Relaxed structures from a DFT study of these cases:
- an O vacancy with added 2 H near the interface of SiO2 on the polar faces of GaN
- an O vacancy near the interface of SiO2 on the polar faces of GaN

They can include metastable forms and reference structures, such as a clean host or a free molecule. Learned potentials proposed many of the starting structures, and made any amorphous part.

A periodic cell (Ga79H8N75O72Si33, charge +1, net moment 1 μB), relaxed in HSE06:
267
Lattice="11.4786 0 0 -0.4415 11.4701 0 0.483 -0.349 25.1699" pbc="T T T"
N 2.351 8.852 0.387
N 8.559 7.206 0.545
N 4.583 11.123 0.615
N 3.3 5.805 0.739
N 5.571 8.06 0.695
N 1.903 0.491 0.831
N 9.502 4.192 0.802
N 6.362 4.951 0.769
N 0.196 6.5 0.759
N 10.745 9.591 0.821
N 7.729 10.385 0.836
N 10.33 1.199 0.885
N 7.244 1.946 0.897
N 4.177 2.741 0.926
N 1.088 3.494 0.864
Ga 4.123 9.331 1.198
Ga 1.944 7.098 1.297
Ga 10.339 7.756 1.293
Ga 1.074 10.107 1.311
Ga 6.759 0.142 1.396
Ga 3.729 0.919 1.364
Ga 2.847 4.032 1.435
Ga 11.236 4.77 1.446
Ga 8.116 5.446 1.374
Ga 5.093 6.257 1.373
Ga 7.335 8.56 1.401
Ga 0.582 1.733 1.498
Ga 9.022 2.44 1.487
Ga 5.935 3.241 1.494
Ga 9.478 10.908 1.483
N 4.141 9.325 3.199
N 6.786 0.142 3.34
N 3.713 0.915 3.324
N 8.125 5.514 3.318
N 5.044 6.288 3.312
N 1.95 7.073 3.265
N 10.307 7.795 3.266
N 7.262 8.557 3.32
N 1.07 10.09 3.266
N 0.617 1.701 3.411
N 8.995 2.454 3.414
N 5.914 3.219 3.412
N 2.823 4.003 3.363
N 11.21 4.748 3.373
N 9.457 10.866 3.404
Ga 0.179 6.551 3.944
Ga 5.466 8.073 3.938
Ga 2.398 8.84 3.94
Ga 1.946 0.399 3.966
Ga 10.332 1.183 4.043
Ga 7.222 1.926 4.017
Ga 4.135 2.704 4.003
Ga 1.062 3.488 4.017
Ga 9.437 4.25 4.009
Ga 6.359 5.018 3.996
Ga 3.273 5.797 3.956
Ga 8.573 7.281 3.989
Ga 10.788 9.566 3.955
Ga 7.68 10.348 3.992
Ga 4.576 11.094 3.955
N 1.929 0.397 5.912
N 7.209 1.933 5.945
N 4.118 2.709 5.945
N 1.042 3.474 5.939
N 9.415 4.256 5.942
N 6.344 5.018 5.933
N 3.27 5.78 5.896
N 0.169 6.539 5.899
N 8.55 7.292 5.93
N 5.466 8.069 5.899
N 2.389 8.846 5.893
N 10.786 9.575 5.901
N 7.673 10.344 5.933
N 4.579 11.104 5.912
N 10.325 1.177 5.977
Ga 1.949 7.054 6.519
Ga 6.787 0.146 6.571
Ga 3.686 0.909 6.552
Ga 0.634 1.686 6.581
Ga 8.975 2.462 6.553
Ga 5.894 3.233 6.566
Ga 2.793 4.011 6.564
Ga 11.193 4.745 6.553
Ga 8.091 5.52 6.613
Ga 5.024 6.288 6.581
Ga 10.315 7.809 6.56
Ga 7.226 8.565 6.583
Ga 4.15 9.327 6.578
Ga 1.053 10.098 6.581
Ga 9.453 10.834 6.559
N 1.957 7.055 8.441
N 6.791 0.149 8.52
N 3.67 0.912 8.497
N 0.637 1.679 8.531
N 8.95 2.462 8.474
N 5.873 3.241 8.505
N 2.749 4.022 8.498
N 11.172 4.725 8.489
N 5.02 6.283 8.536
N 10.296 7.808 8.502
N 7.228 8.567 8.539
N 4.157 9.325 8.543
N 9.465 10.822 8.499
N 8.061 5.516 8.568
N 1.046 10.102 8.551
Ga 10.298 1.183 9.025
Ga 0.189 6.53 9.021
Ga 7.19 1.958 9.133
Ga 4.078 2.737 9.061
Ga 9.402 4.229 9.145
Ga 2.364 8.805 9.144
Ga 4.571 11.143 9.12
Ga 1.938 0.404 9.231
Ga 1.007 3.472 9.197
Ga 3.246 5.783 9.183
Ga 8.542 7.292 9.204
Ga 5.489 8.036 9.209
Ga 10.775 9.554 9.214
Ga 7.702 10.353 9.167
Ga 6.289 4.996 9.251
N 10.256 1.195 10.899
N 4.005 2.765 10.939
N 0.238 6.529 10.887
N 7.14 1.966 11.076
N 9.375 4.213 11.082
N 3.249 5.775 11.101
N 2.398 8.809 11.088
N 7.761 10.38 11.108
N 4.55 11.162 11.09
N 0.916 3.443 11.216
N 8.53 7.276 11.173
N 5.502 8.06 11.221
N 10.803 9.495 11.235
N 1.948 0.413 11.288
N 6.228 4.967 11.262
Ga 4.152 9.355 11.468
Ga 11.118 4.856 11.628
Ga 6.815 0.167 11.683
Ga 3.768 1.056 11.736
Ga 0.458 1.586 11.693
Ga 8.937 2.421 11.668
Ga 5.732 3.126 11.718
Ga 10.363 7.608 11.679
Ga 9.555 10.915 11.681
Ga 2.74 4.008 11.784
Ga 8.033 5.46 11.774
Ga 1.917 7.009 11.787
Ga 7.289 8.626 11.867
Ga 1.104 10.035 11.902
Ga 4.924 6.283 11.975
O 10.617 6.057 13.081
O 10.935 0.312 13.193
O 4.865 2.04 13.195
H 2.768 3.933 13.311
H 1.703 6.92 13.298
O 6.623 -0.186 13.411
O 8.922 1.974 13.421
O 8.167 5.327 13.565
O 1.409 9.691 13.641
O 7.424 8.938 13.656
O 4.753 6.443 13.797
Si 9.797 0.913 14.251
Si 9.583 5.583 14.261
Si 7.055 10.343 14.371
Si 4.908 2.393 14.804
O 8.457 11.121 14.75
O 5.99 3.615 14.904
Si 2.308 9.463 14.937
O 3.495 10.586 14.895
O 10.103 4.239 14.966
O 3.057 8.037 15.018
Si 3.878 6.653 15.139
O 3.451 2.859 15.324
O 2.792 5.435 15.276
O 9.574 6.798 15.332
O 10.539 1.663 15.473
O 5.37 1.145 15.708
O 0.931 3.474 15.669
O 6.058 10.193 15.651
Si 10.844 3.187 15.934
Si 2.443 3.989 15.898
Si 4.691 11.021 15.903
O 7.299 5.81 16.06
Si 6.709 4.287 16.191
O 1.415 9.636 16.259
Si 8.443 6.909 16.467
O 4.719 6.723 16.568
O 7.851 3.281 16.711
O 8.067 8.476 16.671
O 10.348 9.844 16.802
O 5.571 4.397 17.344
Si 0.343 9.539 17.429
O 4.196 10.707 17.41
O 10.296 3.325 17.474
O 2.566 4.113 17.481
Si 8.885 9.632 17.465
O 7.951 10.941 17.663
Si 5.197 5.884 17.892
O 9.022 6.464 17.913
Si 8.767 3.183 18.046
O 0.388 8.069 18.133
O 0.719 10.673 18.532
O 8.482 1.795 18.806
O 6.519 6.37 18.753
Si 4.746 -0.207 18.914
Si 7.861 0.317 18.949
Si 2.642 4.844 18.894
O 3.976 5.768 18.945
O 9.264 9.215 18.994
O 6.266 0.313 19.125
O 3.792 1.106 19.057
O 8.316 4.328 19.115
Si 8.063 5.931 19.105
O 1.345 5.773 19.179
Si 0.873 7.293 19.468
O 2.748 3.597 19.903
O 3.899 10.058 19.946
Si 1.032 -0.216 20.03
O 2.154 8.076 20.049
O 1.451 1.34 20.133
Si 2.926 2.015 20.086
Si 9.264 10.116 20.34
O 7.986 11.093 20.313
O 8.548 6.557 20.521
O 10.55 11.068 20.525
O 11.135 7.257 20.563
Si 2.747 9.339 20.853
O 1.567 10.438 21.03
Si 9.698 7.425 21.268
O 3.751 1.953 21.469
O 9.239 8.968 21.464
O 3.087 8.733 22.346
O 4.986 -0.276 22.374
Si 4.574 1.244 22.601
H 6.763 1.499 22.753
O 9.778 6.948 22.84
O 5.981 1.993 23.031
O 2.459 5.31 23.484
O 5.361 8.775 23.474
O 11.387 4.47 23.643
O 7.062 6.416 23.646
O 0.98 7.756 23.614
O 1.023 1.141 23.721
O 9.737 2.332 23.69
O 4.863 4.255 23.7
Si 2.241 8.722 23.738
O 7.14 11.124 23.745
O 8.843 4.864 23.846
H 4.502 6.744 23.8
O 1.75 10.259 23.82
Ga 5.396 10.563 23.822
O 9.727 10.646 23.764
O 3.6 1.183 23.913
Ga 6.685 4.212 23.914
O 7.914 8.561 23.918
Ga 0.86 5.971 23.974
Si 8.725 6.517 23.973
Ga 10.759 0.875 24.094
Si 3.891 5.433 24.123
Si 10.052 3.818 24.191
Si 6.405 7.834 24.152
Si 8.296 10.14 24.238
Si 2.27 0.326 24.259
H 7.746 1.608 25.047
H 1.535 3.128 25.012
H 11.176 9.297 24.972
H 4.656 2.446 25.081

A periodic cell (Ga79H8N75O72Si33), relaxed in HSE06:
267
Lattice="11.4786 0 0 -0.4415 11.4701 0 0.483 -0.349 25.1699" pbc="T T T"
N 2.292 8.859 0.396
N 8.478 7.255 0.519
N 4.6 11.139 0.609
N 9.381 4.225 0.701
N 6.247 4.926 0.723
N 3.211 5.718 0.667
N 0.118 6.511 0.713
N 5.423 8.048 0.691
N 10.712 9.605 0.843
N 1.895 0.484 0.871
N 10.314 1.226 0.921
N 7.204 1.962 0.9
N 0.994 3.485 0.901
N 7.727 10.393 0.854
N 4.122 2.731 1.003
Ga 1.894 7.061 1.215
Ga 4.073 9.371 1.198
Ga 8.012 5.477 1.256
Ga 4.973 6.229 1.325
Ga 10.268 7.774 1.27
Ga 7.205 8.585 1.332
Ga 1.033 10.108 1.328
Ga 6.763 0.149 1.39
Ga 3.729 0.897 1.376
Ga 8.98 2.473 1.443
Ga 11.119 4.776 1.366
Ga 0.559 1.719 1.534
Ga 5.89 3.228 1.509
Ga 2.762 3.995 1.465
Ga 9.458 10.926 1.504
N 8.056 5.524 3.248
N 1.904 7.063 3.22
N 4.088 9.339 3.205
N 6.752 0.146 3.348
N 3.68 0.907 3.348
N 11.144 4.75 3.325
N 4.978 6.277 3.281
N 10.254 7.8 3.252
N 7.191 8.562 3.281
N 1.026 10.088 3.283
N 0.582 1.693 3.445
N 8.953 2.465 3.393
N 5.872 3.22 3.429
N 2.765 3.994 3.389
N 9.418 10.87 3.425
Ga 3.216 5.794 3.938
Ga 0.128 6.547 3.896
Ga 8.507 7.285 3.934
Ga 5.41 8.066 3.903
Ga 2.351 8.826 3.918
Ga 10.743 9.564 3.949
Ga 1.915 0.392 3.975
Ga 10.283 1.193 4.034
Ga 7.189 1.929 4.006
Ga 4.092 2.7 4.002
Ga 0.994 3.497 4.004
Ga 9.371 4.27 3.962
Ga 6.31 5.027 3.965
Ga 7.635 10.339 3.972
Ga 4.546 11.094 3.959
N 1.896 0.393 5.924
N 7.173 1.932 5.942
N 0.995 3.478 5.933
N 9.369 4.263 5.912
N 6.303 5.021 5.915
N 3.229 5.779 5.886
N 0.129 6.539 5.871
N 8.506 7.293 5.896
N 5.425 8.063 5.88
N 2.351 8.839 5.883
N 10.748 9.572 5.9
N 7.635 10.338 5.925
N 4.547 11.101 5.922
N 10.284 1.179 5.977
N 4.08 2.707 5.951
Ga 8.937 2.469 6.535
Ga 5.859 3.235 6.548
Ga 2.752 4.01 6.547
Ga 11.146 4.749 6.526
Ga 1.907 7.051 6.498
Ga 10.271 7.804 6.53
Ga 9.414 10.832 6.544
Ga 6.756 0.144 6.562
Ga 3.654 0.906 6.551
Ga 0.595 1.686 6.564
Ga 8.05 5.526 6.584
Ga 4.983 6.287 6.561
Ga 7.186 8.56 6.56
Ga 4.113 9.321 6.563
Ga 1.018 10.091 6.569
N 1.927 7.052 8.426
N 6.765 0.146 8.518
N 3.645 0.908 8.502
N 0.608 1.675 8.52
N 8.921 2.462 8.461
N 5.846 3.238 8.496
N 2.72 4.018 8.489
N 11.139 4.724 8.469
N 8.031 5.518 8.549
N 4.989 6.28 8.525
N 10.263 7.805 8.485
N 7.197 8.564 8.527
N 4.128 9.32 8.54
N 1.017 10.098 8.544
N 9.434 10.817 8.493
Ga 10.268 1.18 9.006
Ga 0.158 6.528 8.994
Ga 7.164 1.955 9.123
Ga 4.051 2.736 9.053
Ga 9.371 4.229 9.121
Ga 2.334 8.801 9.132
Ga 4.547 11.138 9.114
Ga 1.909 0.401 9.218
Ga 0.977 3.469 9.174
Ga 6.264 4.993 9.231
Ga 3.215 5.78 9.167
Ga 8.511 7.291 9.189
Ga 5.461 8.031 9.196
Ga 10.749 9.55 9.199
Ga 7.673 10.347 9.159
N 10.234 1.189 10.883
N 3.988 2.763 10.938
N 0.219 6.526 10.86
N 7.123 1.96 11.071
N 9.354 4.211 11.059
N 3.227 5.772 11.09
N 2.373 8.805 11.079
N 7.74 10.374 11.108
N 4.534 11.154 11.096
N 0.897 3.437 11.197
N 6.215 4.96 11.244
N 8.508 7.277 11.168
N 5.483 8.055 11.216
N 10.792 9.49 11.238
N 1.93 0.41 11.277
Ga 4.128 9.345 11.455
Ga 11.101 4.848 11.594
Ga 6.797 0.164 11.691
Ga 3.748 1.052 11.724
Ga 0.437 1.58 11.679
Ga 8.921 2.419 11.651
Ga 5.719 3.123 11.711
Ga 10.346 7.602 11.656
Ga 9.539 10.912 11.665
Ga 2.716 4.004 11.775
Ga 8.018 5.455 11.76
Ga 1.893 7.005 11.77
Ga 7.268 8.626 11.876
Ga 1.097 10.037 11.912
Ga 4.912 6.271 11.951
O 10.624 6.041 13.051
O 10.949 0.321 13.17
O 4.875 2.044 13.197
H 2.726 3.937 13.303
H 1.675 6.94 13.283
O 6.632 -0.157 13.431
O 8.942 1.99 13.412
O 8.183 5.307 13.55
O 7.388 8.953 13.668
O 1.495 9.762 13.653
O 4.79 6.372 13.778
Si 9.819 0.925 14.235
Si 9.601 5.573 14.237
Si 7.061 10.368 14.391
O 8.486 11.128 14.732
Si 4.946 2.404 14.804
O 6.05 3.608 14.886
O 3.157 8.054 14.923
O 10.132 4.243 14.96
Si 2.38 9.469 14.95
O 3.536 10.613 15.005
Si 3.929 6.649 15.115
O 3.493 2.894 15.31
O 2.813 5.465 15.302
O 9.612 6.81 15.282
O 10.579 1.673 15.447
O 5.398 1.182 15.747
O 0.969 3.493 15.673
O 6.102 10.246 15.706
Si 10.883 3.194 15.925
Si 2.482 4.006 15.91
O 7.369 5.803 16.039
Si 4.732 11.063 16.003
Si 6.773 4.279 16.174
O 1.502 9.525 16.291
Si 8.51 6.91 16.446
O 4.783 6.74 16.534
O 7.898 3.26 16.71
O 8.17 8.484 16.672
O 10.479 9.833 16.861
O 5.625 4.407 17.312
O 10.343 3.323 17.464
O 2.624 4.092 17.493
Si 0.473 9.546 17.504
Si 9.003 9.614 17.497
O 4.258 10.777 17.524
O 8.097 10.938 17.694
Si 5.268 5.898 17.857
O 9.107 6.435 17.871
Si 8.818 3.171 18.048
O 0.509 8.12 18.292
O 0.903 10.741 18.527
O 6.598 6.391 18.695
O 8.571 1.788 18.826
Si 2.741 4.827 18.903
O 4.056 5.778 18.914
Si 8.013 0.287 19.006
O 9.364 9.165 19.015
Si 4.892 -0.231 19.064
O 8.357 4.328 19.095
Si 8.133 5.935 19.068
O 6.428 0.231 19.187
O 1.447 5.754 19.19
O 4.003 1.1 19.333
Si 0.985 7.252 19.578
O 2.884 3.604 19.926
Si 1.199 -0.198 20.056
O 4.046 9.991 20.053
O 2.274 7.993 20.207
O 1.638 1.343 20.277
Si 3.106 2.056 20.29
O 8.166 11.061 20.348
Si 9.434 10.072 20.359
O 8.611 6.581 20.462
O 10.705 11.052 20.486
O 11.239 7.102 20.648
Si 2.865 9.299 20.946
O 1.688 10.4 21.042
Si 9.777 7.338 21.293
O 9.479 8.918 21.469
O 3.884 2.197 21.696
O 5.425 0.144 22.355
O 3.179 8.806 22.485
Si 4.816 1.542 22.821
O 9.684 6.764 22.831
O 5.052 4.959 23.371
O 2.431 5.674 23.391
O 5.745 8.996 23.393
O 9.822 2.281 23.611
O 5.916 2.457 23.57
O 8.401 4.459 23.626
O 11.132 4.615 23.573
O 0.877 7.846 23.593
O 7.032 6.63 23.666
O 7.799 -0.2 23.836
O 1.153 1.262 23.784
Si 2.183 8.744 23.785
O 8.368 8.694 23.83
O 1.672 10.28 23.843
Ga 5.616 10.731 23.785
O 9.925 10.713 23.837
Ga 6.605 4.182 23.919
Ga 0.72 6.039 23.904
H 4.43 7.047 23.88
O 3.74 1.025 23.981
Si 9.823 3.816 24.047
Si 8.572 7.114 23.953
Ga 10.881 0.944 24.118
Si 3.624 4.883 24.073
Si 5.756 7.591 24.086
H 3.23 3.46 24.166
Si 2.332 0.329 24.292
Si 8.466 10.222 24.26
H 7.675 1.584 25.047
H 11.142 9.351 24.995
H 1.489 3.04 25.055
H 4.667 2.402 25.158

A periodic cell (Ga79H6N75O73Si33), relaxed in r2SCAN:
266
Lattice="11.4786 0 0 -0.4415 11.4701 0 0.483 -0.349 25.1699" pbc="T T T"
N 2.295 8.85 0.42
N 8.463 7.232 0.514
N 4.579 11.109 0.601
N 9.381 4.2 0.698
N 3.224 5.732 0.719
N 0.116 6.486 0.711
N 5.399 8.023 0.684
N 1.884 0.471 0.836
N 1.009 3.475 0.85
N 6.271 4.936 0.77
N 10.703 9.581 0.818
N 7.699 10.38 0.825
N 10.31 1.2 0.903
N 7.203 1.944 0.904
N 4.126 2.725 0.974
Ga 4.054 9.358 1.233
Ga 3.726 0.963 1.324
Ga 8.035 5.458 1.305
Ga 1.882 7.055 1.266
Ga 10.264 7.752 1.258
Ga 7.186 8.572 1.331
Ga 1.028 10.106 1.319
Ga 6.736 0.138 1.396
Ga 2.814 3.939 1.405
Ga 11.136 4.743 1.371
Ga 4.98 6.219 1.402
Ga 0.567 1.715 1.504
Ga 8.977 2.448 1.453
Ga 5.821 3.194 1.478
Ga 9.441 10.902 1.489
N 1.892 7.057 3.245
N 10.249 7.786 3.242
N 4.086 9.319 3.221
N 6.743 0.131 3.345
N 3.668 0.876 3.338
N 11.14 4.733 3.323
N 8.065 5.513 3.271
N 4.981 6.267 3.327
N 7.184 8.549 3.277
N 1.014 10.076 3.276
N 0.579 1.682 3.421
N 8.956 2.447 3.396
N 5.89 3.212 3.428
N 2.747 3.996 3.373
N 9.408 10.853 3.41
Ga 4.085 2.689 3.938
Ga 3.203 5.77 3.948
Ga 0.117 6.53 3.905
Ga 8.506 7.277 3.943
Ga 5.407 8.058 3.931
Ga 2.34 8.822 3.931
Ga 10.737 9.551 3.945
Ga 1.913 0.383 3.966
Ga 10.288 1.176 4.027
Ga 7.184 1.919 4.006
Ga 1.001 3.483 3.997
Ga 9.376 4.249 3.974
Ga 6.314 5 3.983
Ga 7.627 10.329 3.974
Ga 4.531 11.088 3.962
N 1.887 0.382 5.922
N 7.172 1.917 5.945
N 4.076 2.696 5.926
N 0.989 3.463 5.932
N 9.368 4.249 5.921
N 6.302 5.009 5.931
N 3.225 5.769 5.897
N 0.122 6.526 5.877
N 8.502 7.283 5.903
N 5.422 8.055 5.899
N 2.345 8.831 5.893
N 10.743 9.56 5.898
N 7.632 10.326 5.927
N 4.544 11.089 5.928
N 10.281 1.164 5.973
Ga 3.65 0.903 6.54
Ga 8.934 2.453 6.54
Ga 5.848 3.217 6.542
Ga 2.753 3.991 6.54
Ga 11.146 4.734 6.534
Ga 1.903 7.04 6.505
Ga 10.268 7.794 6.537
Ga 9.411 10.822 6.547
Ga 6.751 0.132 6.568
Ga 0.591 1.674 6.566
Ga 8.049 5.513 6.594
Ga 4.979 6.274 6.571
Ga 7.184 8.551 6.573
Ga 4.107 9.314 6.574
Ga 1.012 10.084 6.574
N 1.925 7.043 8.434
N 6.762 0.135 8.527
N 3.64 0.9 8.501
N 0.602 1.666 8.526
N 8.918 2.451 8.469
N 5.841 3.225 8.497
N 2.717 4.008 8.489
N 11.138 4.714 8.479
N 4.986 6.271 8.536
N 10.26 7.796 8.492
N 7.194 8.555 8.538
N 4.123 9.312 8.549
N 9.431 10.808 8.498
N 8.031 5.507 8.559
N 1.012 10.088 8.553
Ga 10.265 1.171 9.018
Ga 0.156 6.519 9.002
Ga 7.159 1.946 9.129
Ga 4.047 2.726 9.057
Ga 9.37 4.217 9.132
Ga 2.331 8.792 9.143
Ga 4.541 11.13 9.121
Ga 1.906 0.394 9.221
Ga 0.976 3.459 9.18
Ga 6.26 4.98 9.234
Ga 3.211 5.768 9.173
Ga 8.509 7.281 9.199
Ga 5.457 8.024 9.206
Ga 10.743 9.541 9.207
Ga 7.67 10.339 9.17
N 10.229 1.181 10.898
N 3.983 2.756 10.944
N 0.221 6.519 10.869
N 7.121 1.952 11.081
N 9.353 4.201 11.073
N 3.223 5.762 11.099
N 2.37 8.795 11.094
N 7.736 10.363 11.119
N 4.53 11.148 11.107
N 0.899 3.429 11.209
N 8.506 7.266 11.179
N 5.482 8.047 11.229
N 10.786 9.483 11.247
N 1.925 0.402 11.286
N 6.212 4.952 11.251
Ga 4.125 9.338 11.479
Ga 11.102 4.839 11.604
Ga 6.794 0.156 11.699
Ga 3.743 1.044 11.735
Ga 0.433 1.573 11.696
Ga 8.916 2.411 11.669
Ga 5.715 3.116 11.72
Ga 10.346 7.593 11.669
Ga 9.534 10.903 11.682
Ga 2.716 3.997 11.79
Ga 8.012 5.445 11.768
Ga 1.891 6.995 11.787
Ga 7.268 8.613 11.886
Ga 1.09 10.03 11.914
Ga 4.91 6.263 11.954
O 10.628 6.034 13.061
O 10.947 0.311 13.193
O 4.874 2.035 13.205
H 2.732 3.937 13.315
H 1.682 6.923 13.296
O 6.638 -0.169 13.442
O 8.928 1.982 13.434
O 8.171 5.308 13.561
O 7.405 8.932 13.682
O 1.451 9.755 13.663
O 4.799 6.369 13.784
Si 9.595 5.574 14.242
Si 9.813 0.918 14.255
Si 7.067 10.349 14.4
Si 4.95 2.414 14.806
O 8.485 11.116 14.762
O 6.049 3.628 14.872
O 3.163 8.076 14.911
Si 2.374 9.487 14.939
O 10.118 4.24 14.966
O 3.53 10.642 14.953
Si 3.93 6.666 15.112
O 3.501 2.902 15.333
O 2.813 5.481 15.314
O 9.619 6.82 15.279
O 10.572 1.67 15.471
O 5.423 1.19 15.742
O 0.968 3.499 15.669
O 6.089 10.224 15.704
Si 10.881 3.198 15.93
Si 2.481 4.018 15.917
O 7.364 5.827 16.037
Si 4.729 11.068 15.965
Si 6.768 4.301 16.162
O 1.52 9.555 16.299
Si 8.511 6.935 16.438
O 4.784 6.775 16.531
O 7.893 3.279 16.702
O 8.167 8.511 16.652
O 10.477 9.868 16.851
O 5.614 4.43 17.302
O 10.343 3.343 17.472
O 2.605 4.109 17.505
Si 0.472 9.577 17.498
Si 8.996 9.643 17.48
O 4.228 10.78 17.477
O 8.079 10.964 17.675
Si 5.262 5.925 17.849
O 9.108 6.468 17.87
Si 8.812 3.194 18.043
O 0.494 8.151 18.289
O 0.894 10.771 18.529
O 6.591 6.42 18.689
O 8.561 1.811 18.827
Si 2.73 4.867 18.905
O 4.049 5.815 18.908
Si 4.855 -0.188 19.002
Si 7.986 0.312 18.983
O 9.345 9.188 19.004
O 6.393 0.284 19.148
O 8.347 4.354 19.088
Si 8.126 5.963 19.061
O 3.952 1.145 19.235
O 1.442 5.799 19.199
Si 0.97 7.297 19.585
O 2.884 3.652 19.944
O 4.01 10.05 20.005
Si 1.17 -0.153 20.052
O 1.601 1.398 20.242
Si 3.081 2.087 20.235
O 2.243 8.055 20.23
O 8.122 11.076 20.334
Si 9.404 10.095 20.353
O 8.586 6.606 20.464
O 10.672 11.085 20.478
O 11.215 7.136 20.645
Si 2.853 9.375 20.939
O 1.674 10.479 21.057
Si 9.756 7.361 21.296
O 9.45 8.944 21.472
O 3.916 2.151 21.62
O 5.346 -0.006 22.345
O 3.232 8.921 22.463
Si 4.75 1.415 22.75
O 9.661 6.767 22.829
H 6.925 1.677 23.013
O 6.168 2.237 23.261
O 5.718 8.913 23.369
O 4.915 4.342 23.54
O 11.074 4.576 23.525
O 1.12 7.63 23.493
O 9.755 2.22 23.622
O 8.393 4.407 23.584
O 2.337 5.004 23.554
O 1.111 1.183 23.705
O 6.984 6.518 23.68
O 7.724 -0.243 23.769
O 4.319 6.821 23.76
O 8.268 8.644 23.816
Si 2.269 8.7 23.776
Ga 5.537 10.628 23.822
O 9.863 10.672 23.791
O 3.689 1.033 23.924
Ga 0.78 5.878 23.93
O 1.627 10.2 23.858
Ga 6.642 4.286 24.016
Si 8.545 7.072 23.956
Ga 10.854 0.894 24.111
Si 9.806 3.764 24.052
Si 3.784 5.315 24.107
Si 5.727 7.534 24.096
Si 8.405 10.188 24.228
Si 2.298 0.279 24.258
H 1.501 3.07 24.997
H 11.133 9.345 24.971
H 7.709 1.554 25.054
